Q: What does PBEsol give for CoTeO in P4/nmm?
A: The calculated band gap is 0.00 eV.

Q: What does LDA give for GeSi₃ in Cc (uniaxial strain ∥ [100]: -1.5%)?
A: The calculated band gap is 0.00 eV.

Q: What does SCAN0 give for YSc₂InN₄ in Pmm2 (+2% biaxial (010) strain at constant perpendicular cell length)?
A: The calculated band gap is 2.78 eV.

Task: estimate the r2SCAN result for Ta₂W₃Ni in R3̄m.
Answer: calculated band gap 0.00 eV

Q: What does MN12-SX give for BeZnGe₂As₄ in I4̄ (+1% uniaxial deformation along [110], cell otherwise fixed)?
A: The calculated band gap is 0.94 eV.

Q: What does HSE06 give for NaLi2Sb in Amm2?
A: The calculated band gap is 0.93 eV.

Task: estimate the HSE06 result for VCo₂Zn in P4/mmm (applied [110]–[001] shear of +3%).
Answer: calculated band gap 0.00 eV

Q: What does sX-LDA give for NaLi₂TaSSe₃ in Cm?
A: The calculated band gap is 3.12 eV.